Q: What does PBE0-D3(BJ)/SMD//B3LYP-D4 with no outer waters give for the aqueous conversion of [La(C10H12N2O8)(H2O)3]⁻ (roughly capped square antiprismatic, singlet, ligand bound by 2 amine N and 4 carboxyl O) to [La(C10H12N2O8)(H2O)]⁻ (pentagonal bipyramidal, singlet, ligand bound by 2 amine N and 4 carboxyl O) (balanced by liquid water; ligand, in any protonation state: ethylenediaminetetraacetate) (remark: not checked against measurements)?
A: The standard ΔG at 25 °C is -17.9 kJ mol⁻¹.

Task: estimate the PBEsol on r2SCAN geometries result for In migration by the vacancy mechanism in RuTi (Pm-3m) (on Ru's site, paired with a vacancy of Ru) (remark: the same calculation in r2SCAN missed its lab check; a structure wasn't relaxed in its final electronic state; an upper bound).
Answer: activation energy of diffusion at a fixed vacancy concentration 4.00 eV

Q: What does r2SCAN meta-GGA give for a freestanding (010) thin film (t = 0.37 nm) of orthorhombic Ni2Si (Pnma, orthorhombic) (2 atomic layers, 300 K, current along [001]) (remark: not checked against measurements)?
A: The ballistic conductance per unit width at E − EF = -0.2 eV is 5.12 G₀/nm, the ballistic conductance per unit width at E − EF = -0.1 eV is 4.86 G₀/nm, the ballistic conductance per unit width at E − EF = +0.1 eV is 5.11 G₀/nm and the ballistic conductance per unit width at E − EF = +0.2 eV is 4.32 G₀/nm.

Task: estimate the r2SCAN+rVV10 result for the band of the bend of OH bonded to Si (the 2nd highest in wavenumber of 4 such; one mode per cell) at the reacting site after the step O-Ru(C5H5)* + HCOOH → O-Ru(O2CH)* + CpH (earlier: RuCp2 binds at O-H and loses Cp as CpH) on α-cristobalite SiO2(101) with 4.9 single silanols per nm² (1.6 nm² cell) (remark: such values missed their lab check in r2SCAN+rVV10; the product may have lower forms).
Answer: harm. freq. 1002 cm-1